DFT results

formula & case & method & remark & result \\
\hline
SiO2(101) (α-cristobalite, 4.9 single silanols/nm²) & reaction O-GaMe2* + H → O-GaMe(CH2)* + H2 (hydrogen abstraction by a radical; following O-H* + GaMe3 → O-GaMe2* + CH4; the grafted Ga is bonded to one O and one OH of the surface), periodic cell with a 1.63 nm² cross section & rev-vdW-DF2//r2SCAN+rVV10 & not checked against measurements; no other adsorption site was searched & initial-state adsorption energy ΔE_ads (negative if energetically favourable) -0.02 eV \\
GaN (gallium nitride) & N-site Sb, charge +2, spin 1, about C1 symmetry, nucleus: Ga with 3 N at 1.91 Å and 1 Sb at 2.55 Å, 2.55 Å from the atom with the most spin & hybrid DFT (HSE06) & the ground state is unsure; the isotropic part lacks core polarization & isotropic hf interaction constant a of ⁶⁹Ga -89.9 MHz; b(⁶⁹Ga) (axial hf term, A∥ = a + 2b) 13.1 MHz \\
the reaction CHCHCHCHCHCH2CHC* → CHCHCHCHCHCHCHC* + H* on Al-terminated θ-CuAl2(001) & - & harmonic transition-state theory on optB88-vdW//rev-vdW-DF2 & the same calculation in rev-vdW-DF2 missed its lab check on barriers & log10(k_f/s⁻¹) at 200 °C 3.6; log10(k_f/s⁻¹) at 300 °C 5.4; log10(k_f/s⁻¹) at 400 °C 6.6; log10(k_rev/s⁻¹) at 300 °C, per site at unit coverages 5.0 \\
electron-attachment-induced fragmentation of gaseous Sr(O2CH) into O2CH⁻ and a neutral strontium atom & - & CCSD(T)//ωB97X-D3(BJ) & not checked against measurements & minimum energy thermochemically required for the reaction at 0 K 1.22 eV \\
HfO2(001) (monoclinic, hydroxylated, 7.6 bridging OH/nm²) & band of the O-H stretch of OH bonded to two Hf (4 modes per cell) at the reacting site before the step O-H* + HfCl4 → O-HfCl3* + HCl, lateral cell size 1.1 nm² & DFT-PBEsol & - & average length of the stretching bonds 0.971 Å \\
SiCl2OCH(CH3)2* → CH3CH(CH3)O* + SiCl2* on the Si-terminated C49-TiSi2(021) surface (a < c < b) & - & r2SCAN+rVV10//rev-vdW-DF2 & not checked against measurements & energy of reaction with all species adsorbed separately -0.45 eV \\
beta-silicon carbide & Si-site Mo & hybrid DFT (HSE06) & - & upper limit of the stable charge-state range 2 e; lowest thermodynamically stable charge state 0.00 e \\
NH2/NH-terminated amorphous Si3N4 (4.3 NH2/nm², 4.3 NH/nm²) & reaction N-H* + Ru(PhEt)(Et-chd) → N-Ru(PhEt)(Et-chd·H)* (Ru(PhEt)(Et-chd) = (1-ethyl-1,4-cyclohexadiene)(ethylbenzene)ruthenium), lateral cell area: 1.16 nm² & rev-vdW-DF2//r2SCAN+rVV10 & r2SCAN+rVV10 missed its lab check on barriers; a lower path may exist; crowded by its periodic images; its edge-sharing tetrahedra may be unusually reactive; one patch of a glass that a learned potential made; the slab has a lower form & activation barrier relative to the adsorbed state 1.70 eV \\